Simulation summary

Formula; Space group; Case; Method; Remark; Result
WSe₃O₁₂; C2, No. 5; -; r2SCAN; -; theoretical Eg 0.41 eV
IrNiCu2; P4mm; (110) surface, 3.7 Å film; PBEsol+SOC; doubtful; vacuum work function 5.09 eV
ordered Si₀.₅Sn₀.₅; P2/m, No. 10; -; r2SCAN; -; electronic DOS in a window of about ±0.4 eV centered on the Fermi energy 0.105 states/eV per atom
Mg₅Rh₆Bi; C2/m, No. 12; V_Mg⁰ center (site 2 of 3), 36-atom supercell, elemental reference states; vdW-DF-C09; doubtful: it includes the strain energy of another functional's geometry; formation energy 3.96 eV
Ta₂Co; I4/mcm, No. 140; As_Co center, substituted fraction x = 1/8; v2-sregTM; -; electronic DOS in a window of about ±0.4 eV centered on the Fermi energy 0.897 states/eV per atom
Cs₂PbSbH; P2₁/m, No. 11; -; PET-MAD-S 1.6 (machine-learned potential); -; "isotropic shear modulus μ (Hill approximation) 7.65 GPa; Hill-averaged Young's modulus 19.48 GPa; polycrystalline Poisson's ratio ν (Hill average) 0.273; longitudinal acoustic velocity (polycrystalline average) 2.228 km/s; transverse elastic wave velocity in the polycrystal 1.244 km/s; ΘD (elastic) 120.5 K"
BaPt₄In₆; I4̄2m, No. 121; -; HSE12; -; electronic DOS in a window of about ±0.4 eV centered on the Fermi energy 0.258 states/eV per atom
Ba₂CaMg₃; P4/mmm, No. 123; -; rMS-RPBEl; -; electronic DOS in a window of about ±0.4 eV centered on the Fermi energy 0.942 states/eV per atom